Simulation summary

According to r2SCAN+rVV10, the reaction Se-Se + CH3OH → Se-OCH3 + H-Se of one molecule with one Se-Se bond in amorphous GeSe2 (at one 2.36 Å bond picked for a low transition state, with the attacked Se bonded to 1 Ge and 1 Se, and the leaving Se to 1 Se and 1 Ge at an angle of 101° to the bond, with the molecule beside it, before it reacts) (remark: a learned potential made the glass) has a Bader charge of the attacked Se of -0.22 e, a Bader charge of the leaving Se of -0.25 e, a Bader charge of the molecule's O of -1.18 e and a Bader charge of the transferred H of 0.61 e.